Simulation summary

We ran hybrid DFT (HSE06) on a (100) slab of GaRu2P (space group P21) (4.8 Å thin film) (remark: doubtful: the step to a band edge, which was taken from another method's bands, may not hold here) and found that its calculated Eg is 0.2 eV. When a (11-20) slab of aluminium monoxycarbide (space group P-6m2) (8.6 Å thin film) is calculated with rSCAN, the E_vac − E_CBM is 2.6 eV. When a (010) slab of SiCO4 (space group Cc) (7.8 Å thin film) is calculated with PBE0@PBE, the VBM depth below vacuum is 10.3 eV. When the (100) surface of W3Mo2 (space group C2/m) (13.0 Å film) is calculated with DFT (PBE), the electron work function is 4.3 eV.